Calculated properties

| Compound | Space group | System | Method | Result | observed |
|---|---|---|---|---|---|
| HgCd4Te5 | R3m, rhombohedral | Co_i | r2SCAN+rVV10 | volume that one added Co atom takes up -2.5 Å³; change of the cell's net moment with one Co atom added 1 μB | - |
| B-gadolinium oxide | - | - | r²SCAN | density 8.32 g/cm³; energy above competing phases 21 meV/atom; cohesive energy 7.01 eV/atom | density = 8.298 g/cm³ (monoclinic) |